Computed values

O-Hf glass (33.3 at.% Hf, balance O), hafnium-site gallium, mean over sites by r2SCAN meta-GGA (remark: the same calculation in HSE06 failed its lab check; a learned potential made the glass) -> trap level Et − Ev (0/-1) 0.39 eV, trap level Et − Ev (-1/-2) 4.32 eV, trap level Et − Ev (-2/-3) 3.11 eV, trap level Et − Ev (-1/-3) 3.71 eV
O-Nb glass (28.6 at.% Nb, balance O), chlorine interstitial defect by HSE06 hybrid DFT (remark: this method missed its lab check; a learned potential made the glass; often inside a band) -> SD of vertical charge transition level from E_VBM across defect sites (q: 0 → +1) 0.23 eV
Si-B glass (36 at.% B, balance Si, ρ = 2.424 g/cm³) by r2SCAN+rVV10 (remark: a learned potential made the glass) -> Young's modulus of elasticity 150.766 GPa, average atomic coordination 4.597, average bond length 2.120 Å, energy of formation 0.310 eV/atom, pressure 0.052 GPa
Zn0.74Ge0.26O1.26 glass by r2SCAN+rVV10 (remark: a learned potential made the glass) -> harmonic lattice specific heat CV at 100 K 0.237 J/(g K), harmonic lattice specific heat CV at 150 K 0.332 J/(g K), harmonic lattice specific heat CV at 200 K 0.404 J/(g K), harmonic lattice specific heat CV at 250 K 0.458 J/(g K), harmonic lattice specific heat CV at 300 K 0.498 J/(g K), harmonic lattice specific heat CV at 400 K 0.549 J/(g K)